SnZn4Se2Te3 [R3m] was studied in GGA-PBEsol, where its atomic volume equals 25.1 Å3/atom.

Within BLYP, ZrPtPdZn [I-4m2] is found to have an atomic volume of 17.5 Å3/atom.

Within PET-OMat-S (machine-learned potential), K4H2ClBr [P2/m] (-1.5% biaxial strain in the (001) plane) is found to have an atomic volume of 28.9 Å3/atom.

Within r²SCAN, Ag2SnTe3 [Cmc2_1] is found to have an atomic volume of 33.7 Å3/atom.